Computed values

C2 Hf3 N1 (Immm) / r2SCAN meta-GGA / formation energy -1.45 eV atom⁻¹